DFT-r2SCAN run on filled beta-Mn-type Mo3Pd2N, (100)-oriented surface finished: surface energy γ = 2.71 J/m^2